CdSe (space group P63mc), wurtzite structure, in shear on (0001) along [1-100], other stresses relaxed | DFT (r2SCAN) (remark: not checked against measurements) | engineering shear strain γ at the ideal shear strength 28 %
PdSi (space group Pnma), self-supporting film (orientation (100), thickness 1.12 nm), 16 atomic layers, both faces Si-terminated and cut 0.97 Å above the next Pd layer, 300 K, current along [010] | PBEsol on rescaled r²SCAN geometries (remark: not checked against measurements) | ballistic conductance per width G/W at -0.2 eV relative to the Fermi level 6.89 G₀/nm | ballistic conductance per width G/W at -0.1 eV relative to the Fermi level 6.51 G₀/nm | ballistic conductance per width G/W at +0.1 eV relative to the Fermi level 5.80 G₀/nm | ballistic conductance per width G/W at +0.2 eV relative to the Fermi level 5.35 G₀/nm
unfunctionalized (10-10) face of ZnO in the wurtzite structure, Br atom (bonded to 2 Zn of the surface) of reacted HBr (split into Br (on Zn) and H (on O)), coverage 0.75 per nm² | HSE06 ΔSCF on r²SCAN+rVV10 geometries (remark: its lab check passed, but had no case like this; other products may be lower) | Br 3d5/2 BE (vs. E_vac of the adsorbate-free surface, one-point calibration to experiment) 74.15 eV
In-Ga-Zn oxide (amorphous, 2:3:1 metal atomic ratio), O atom (neighbours Zn at 1.98 Å (which has 5 O), In at 2.14 Å (6 O), In at 2.22 Å (4 O), In at 2.35 Å (6 O); 3.53 Å from the defect) at an O vacancy (charge 0; the missing O was bonded to 1 In, 1 Ga and 1 Zn; nearest metals In at 1.8 Å, Ga at 2.0 Å, Zn at 2.2 Å, In at 3.3 Å and In at 3.5 Å), 1 eV broadening, energy scale calibrated to ZnO's measured peak | LAK with a full core hole on r²SCAN geometries (remark: such values missed their lab check; a learned potential made the glass; includes a lasting rearrangement of the glass) | O K-edge absorption threshold (taken at a cross-section of 0.25 Mb) 531.56 eV | spectral centroid Ec of the oxygen K-edge absorption in the range 528 to 548 eV 538.27 eV | oxygen K-edge absorption peak energy (1st of 2 peaks) 534.2 eV | position of the 2nd of 2 oxygen K-edge absorption peaks 538.7 eV